Crystal	Space group	Functional	Theoretical E_g^dir [eV]
orthorhombic Li2PtSe2	No. 36	HSE	2.28
CaCl2F12	P4/nbm	HSE	3.73
monoclinic Mg(N3)2	No. 12	r2SCAN+rVV10	4.56
HgBeS2	I-42d	HSE	2.49